Simulation summary

As measured, Cu (Fm-3m) has a work function of 4.7 eV (approximate value, photoelectric). Calculations on hcp Cu(0001) surface (8.4 Å slab) with DFT-PBE yield an E_vac − E_F of 4.8 eV.

With DFT-PBEsol, we obtain for Ti2HfCN2(110) surface (I4/mmm) (4.4 Å slab) an E_vac − E_F of 2.8 eV.

Calculations on WC-type MoP(11-20) surface (11.2 Å slab) with DFT-PBEsol yield an E_vac − E_F of 4.6 eV.

With DFT-PBE, we obtain for the (001) surface of PdSeS (P21/c) (8.7 Å film) an E_vac − E_F of 4.7 eV.

With DFT-PBE, we obtain for W2MoTaN4(11-20) surface (P3m1) (7.2 Å slab) an E_vac − E_F of 4.3 eV.

With DFT-PBEsol, we obtain for the (100) surface of Pd2GeSi (Pmn21) (5.2 Å film) an E_vac − E_F of 4.6 eV.

Experimentally, InSb (zinc blende, F-43m) has a work function of 4.77 eV. Calculations on the (100) surface of β-tin-type InSb (I-4m2) (11.6 Å film) with r²SCAN+SOC yield an E_vac − E_F of 4.5 eV.

With DFT-PBEsol, we obtain for FeCoPd(100) surface (I4mm) (5.8 Å slab) an E_vac − E_F of 4.7 eV.